Computed values

triclinic V$_{3}$S$_{5}$ in P1; HSE06; calculated energy gap: 0.74 eV
Sr5Bi2O2 in P4/mmm; HSE06; calculated energy gap: 1.19 eV
Pb5Te4Se in I4/mmm; HSE06; calculated energy gap: 0.86 eV
Na2TcI8 in C2/m; r2SCAN+rVV10; calculated energy gap: 0.93 eV
monoclinic Sr$_{4}$GeBr$_{4}$ in C2/m; HSE06; calculated energy gap: 0.91 eV
trigonal Cs$_{2}$Sc$_{2}$TeSe$_{3}$ in P3m1; HSE06; calculated energy gap: 1.36 eV
trigonal RbCaRuCl$_{6}$ in P312; r2SCAN+rVV10; calculated energy gap: 0.69 eV
cubic CdZrF$_{6}$ in Fm$\bar{3}$m; GW (G0W0 from r2SCAN); calculated energy gap: 10.18 eV
cubic InGa$_{3}$Sb$_{4}$ in P$\bar{4}$3m; GW (G0W0 from HSE06); calculated energy gap: 0.61 eV; vs measured: Ga0.75In0.25Sb (alloy, F-43m): band gap = 0.5 eV (polycrystal, 300 K, electrical and optical)
LiMnO4 in Cmcm; HSE06; calculated energy gap: 2.64 eV
tetragonal Rb$_{2}$CrSnBr$_{6}$ in I4/mmm; HSE06; calculated energy gap: 0.61 eV
orthorhombic Ba$_{5}$AlRu$_{2}$O$_{11}$ in Pnma; HSE06; calculated energy gap: 1.98 eV